{"compound": "cubic boron nitride", "system": "Ta replacing B (Ta_B), neutral, 2 unpaired electrons", "method": "PBEsol", "radial distance R of the 4 nearest N atoms from Ta [angstrom]": 1.90}
{"compound": "2H-aluminium nitride", "system": "Ta in an interstitial position (Ta_i), charge +5", "method": "PBEsol", "radial distance R of the 3 nearest N atoms from Ta [angstrom]": 1.96, "Ta–N bond-stretching force constant (3 nearest N neighbours) [eV/Å²]": 14.7, "Ta–N distance (4th to 6th nearest N atoms) [angstrom]": 2.35, "k_stretch(Ta–N) for the 4th–6th nearest N [eV/Å²]": -1.4}